BaMg2PtAu (I4mm)
functional: DFT (PBEsol)
remark: without LO-TO splitting
highest zone-center phonon: 273 cm⁻¹